Computed values

formula; symmetry; system; theory; remark; result
Cu₂Al₃; P3̄m1; off-center C on Cu's site; DFT-PBEsol; "not checked against measurements; may depend on the cell's size"; "relative formation energy of C (most stable site = 0) under extreme Cu-rich conditions, at which a native defect forms at no energy cost 0.00 eV; relative formation energy of C (most stable site = 0) under extreme Al-rich conditions, at which a native defect forms at no energy cost 0.00 eV; ΔEf relative to the most stable C site (midpoint chemical potentials) 0.00 eV"
MFM capacitor at V = 0 (film: Pca21 Hf₀.₅Zr₀.₅O₂ (001), both electrodes: W (110)); -; 8 cation planes thick, ordered alloy, bcc W strained to fit the film, abrupt single-domain model, polarization counted from cubic fluorite, with 1/2 O added and 1/2 H added for each outermost cation at its top interface, polarized away from the top interface; r²SCAN+rVV10; not checked against measurements; "polarisation perpendicular to the film for its central atomic structure at E = 0, relative to Fm-3m fluorite 58.4 μC/cm²; D-field in the middle of the film 58.9 μC/cm²; mid-film ε⊥ (vs. bulk clamped to the film's in-plane lattice) -0.2 %; mean bulk cation–anion polar displacement along the out-of-plane direction 0.29 Å"
glassy InGaZnO₄; -; "Ga atom (bonded to 4 O; 2.93 Å from the defect) at interstitial H (charge -1; as a hydroxyl; nearest metals Ga at 2.4 Å, Ga at 2.5 Å, Ga at 2.7 Å, In at 2.8 Å and Ga at 2.9 Å)"; LAK on r²SCAN geometries; "such values missed their lab check; a learned potential made the glass; it may ionize in a larger cell; metals trap two of the electrons, and in HSE06 such forms are almost never as stable as charge +1"; nuclear quadrupole coupling constant C_Q of ⁷¹Ga 14.2 MHz
amorphous In-Ga-Zn oxide (In:Ga:Zn = 3:1:2); -; "O atom (bonded to 3 In and 1 Zn; 3.18 Å from the defect) at interstitial H (charge -1; as H on metal; nearest metals In at 1.8 Å, In at 2.0 Å, In at 2.8 Å, In at 3.0 Å and In at 3.4 Å)"; DFT (r2SCAN); "such values missed their lab check; a learned potential made the glass; usually not the lowest form at this charge; includes a lasting rearrangement of the glass"; "electric quadrupole coupling constant C_Q of the O-17 nucleus -3.50 MHz; asymmetry parameter of the nuclear quadrupole interaction 0.85"
bare bixbyite In2O3(111); -; reaction In* + CH3COOH(g) → In(CH3COO)* + H* (on O) at a top In atom (originally bonded to 5 O), 1.78 nm² cell; r²SCAN+rVV10; "not checked against measurements; a state may be metastable"; reaction energy of ligand uptake -2.26 eV
vanadium nitride; P6̄m2; Co diffusion via vacancies, replacing nitrogen, with a nitrogen-site vacancy as its partner; RPBE on r²SCAN geometries; "not checked against measurements; an upper bound; a lower path may be missing; activation energies built on it missed their lab check"; "migration barrier within the (001) plane 3.24 eV; highest transition-state energy among the impurity hops, referenced to the ground-state impurity–vacancy complex 1.52 eV"
isolated Mo adatom on W(110) under 3% biaxial tensile strain; -; -; DFT-PBEsol; the same calculation in r2SCAN+rVV10 missed its lab check on metal adatoms; adsorption energy referenced to the isolated gas-phase atom (negative if bound) -6.453 eV
Si substituting for Co at the coincidence interface of B20 CoSi(001) with TiN(001); -; one antisite in an interface area of 0.77 nm², surface-cell ratio 4:9, relative rotation 0°, mismatch accommodated in TiN (-2.4%, -2.4%); RPBE; "the same calculation in r2SCAN missed its lab check; an idealized interface, with no sites tried inside the TiN; the interface was relaxed in a higher electronic state; the host has moments that may be an artifact"; negative of the Rice–Wang embrittling potency for an antisite atom on the CoSi fracture surface -0.44 eV
gaseous PH2(NH2)⁺; -; doublet, cation of: aminophosphine; ωB97X-D3(BJ); -; "Hirshfeld charge on P 0.52 e; Hirshfeld charge of each terminal hydrogen attached directly to the central phosphorus 0.10 e; net charge on the amido ligand from Hirshfeld population analysis 0.29 e; Hirshfeld spin population on the P atom 0.58; spin population (Hirshfeld) of each terminal hydrogen attached to the central phosphorus 0.05; Hirshfeld spin population of the amido group 0.32"
the gas-phase reaction Mo(NMe2)6 → Mo(NMe2)5 + NMe2; -; -; ωB97M-V//PBE0-D3(BJ); not checked against measurements; "BDE at 298 K 141.8 kJ mol⁻¹; ΔrG (298 K, 1 bar) 70 kJ mol⁻¹; ΔrG (500 K, 1 bar) 22 kJ mol⁻¹; ΔrG (700 K, 1 bar) -24 kJ mol⁻¹"
RuAl; Pm-3m; under a constant hydrostatic pressure of 8 GPa, in tension along [100], other stresses relaxed, stress and strain counted from the hydrostatic state; RPBE; -; "true stress σ at a tensile strain of 15% 24.0 GPa; true stress σ at a tensile strain of 16.2% 23.9 GPa; true stress σ at a tensile strain of 17.5% 22.8 GPa"
gas-phase dissociative ionization e⁻ + AlCl(OtBu) → AlCl⁺ + OtBu + 2 e⁻; -; -; r²SCAN-D4//ωB97X-D3(BJ); not checked against measurements; 0 K thermochemical limit for the reaction 12.02 eV
gas-phase dissociative electron attachment e⁻ + HfMe(NMe2) → HfMe + NMe2⁻; -; -; B2GP-PLYP-D3(BJ)//ωB97X-D3(BJ); "not checked against measurements; the spin-orbit correction may lower a closed shell slightly too much"; 0 K thermochemical limit for the reaction 3.66 eV
monoclinic zirconia; P2₁/c; Rh_Zr defect, most stable configuration of each charge state; hybrid DFT (HSE06); not checked against measurements; "relaxation volume in charge state -3 with the Fermi level at the valence band maximum 6.1 Å^3; relaxation volume at charge -3, Fermi level at the bottom of the conduction band 7.9 Å^3; rate of change of the formation energy with equibiaxial tensile strain in (001), charge -3, Fermi level at the top of the valence band -304 meV/%; ∂E_form/∂ε for [100] uniaxial loading with free lateral relaxation, tensile strain positive, charge -3, Fermi energy at the VBM -132 meV/%"
interstitial Sr in amorphous Si₃N₄; -; charge state q = +2, lowest-energy site per supercell, averaged over supercells; DFT (r2SCAN); "a learned potential made the glass; the guest binds to a flaw of the glass in some cells"; "Bader charge on the Sr atom 1.57 e; N↑ − N↓ 0 Bohr magnetons"
RhCl on Cl/Rh(111) at an Cl precoverage of 6.0 atoms/nm²; -; surface cell area 1.01 nm²; optB88-vdW//rev-vdW-DF2; "the same calculation in rev-vdW-DF2 missed its lab check on clean surfaces; an adsorbed state may be short-lived"; "E_f [reference phases: Rh(s), HCl(g), H₂(g)] 0.87 eV; adsorption energy penalty vs. the clean surface (positive = weaker binding) 0.74 eV"
4H-silicon carbide; -; Hf_Si defect, 4H polytype, Si(k) site, charge state 0, orientation-averaged; HSE06 (partly with r²SCAN force constants) + T-matrix and Boltzmann transport; "the same calculation in r2SCAN missed its lab check; from a small supercell, whose images affect the defect strongly"; "lattice heat conductivity for 1 × 10¹⁷ defects per cubic centimetre at room temperature 464 W m-1 K-1; lattice thermal conductivity at room temperature for a defect concentration of 1 × 10¹⁸ cm⁻³ 424 W m-1 K-1; 300 K lattice thermal conductivity at a defect density of 1E19 cm-3 309 W m-1 K-1; κph (T = 300 K, N_def = 1 × 10²⁰ cm⁻³) 139 W m-1 K-1"
the aqueous cleavage of the Si-Ge bond of SiH(GeH3)F-GeH3 (a cluster model of SiGe) by OH⁻; -; 3 further explicit waters, etchant at 1 mol/L, associative path; PBE0-D3(BJ)/SMD//B3LYP-D4; this method missed its lab check; "relative Gibbs energy of the pre-reactive complex (25 °C, separated reactants as zero) 41.1 kJ mol⁻¹; ΔG of the first intermediate (adduct) vs. separated reactants at 25 °C -18.5 kJ mol⁻¹; Gibbs energy at 25 °C of the second transition state, where the silicon–germanium bond breaks, referenced to infinitely separated reactants -7.6 kJ mol⁻¹; Gibbs free energy change at 25 °C from the separated reactants to the second intermediate, with the bond broken and a new group bonded to the central atom -13.0 kJ mol⁻¹; Gibbs energy ΔG of transition state 3 (hydrogen transfer step) with respect to infinitely separated reactants at 25 °C -12.3 kJ mol⁻¹; Gibbs free energy change from the separated reactants to the product complex at 25 °C -84.1 kJ mol⁻¹"
amorphous In-Ga oxide (In:Ga = 3:1); -; "Ga atom (with a share of the trapped electrons; neighbours O at 1.85, 1.93 and 1.94 Å; nearest metal In at 2.71 Å; 1.51 Å from the defect) at an O vacancy (charge 0; the missing O was bonded to 1 In and 2 Ga; nearest metals Ga at 1.5 Å, In at 1.9 Å, Ga at 2.4 Å, Ga at 2.7 Å and Ga at 3.5 Å)"; r²SCAN ΔSCF; "not checked against measurements; a learned potential made the glass"; gallium 2p core-level binding energy minus its mean value in the film without defects -0.64 eV
cyclo[C(CHCH)CHCHCHCH]_ads → cyclo[C(CHCH)CCHCHCH]_ads + H_ads at the iridium (211) surface; -; -; RPBE//rev-vdW-DF2; not checked against measurements; energy change of the surface reaction, each species adsorbed on its own 0.15 eV
isolated S⁰–In⁰ atom pair; -; classical trajectories on the repulsive branch of the lowest potential curve found, at the stated c.m. energy; scalar-relativistic LDA; "not checked against measurements; the basis may hold a barely bound electron too tightly"; momentum transfer cross-section σmt at a collision energy of 3000 eV 0.620 Å²
freestanding (100)-oriented tetragonal Hf₀.₅Zr₀.₅O₂ (P42/nmc) thin film with a thickness of 4 cation layers; -; bare slab with cations ordered in alternating Hf and Zr planes, Miller indices for a 3.6 × 3.6 × 5.2 Å cell; r²SCAN+rVV10; "not checked against measurements; the film left that phase as it relaxed, and what it became depends on the search"; "d_1,2 (cation layers numbered from the surface, mean of both surfaces) 1.113 Å; d_2,3 (cation layers numbered from the surface, mean of both surfaces) 2.613 Å"
Σ5 (210)[001] symmetric tilt grain boundary in C11b MoSi2; -; -; DFT-PBEsol; not checked against measurements; GBE (grain boundary energy) 1.729 J m-2
Cu; Fm-3m; Pt on Cu's site at the extrinsic stacking fault on (111); DFT (r2SCAN); not checked against measurements; "ΔE_seg (site adjacent to the fault plane, nearest position, negative = segregation favored) 0.012 eV; minimum segregation energy among sites near the fault, negative if attractive 0.001 eV"